Simulation summary

Within r2SCAN, SrCa3Ti4O12 (100) (space group Pm, monoclinic) is found to have a surface energy of 1.2 J/m2.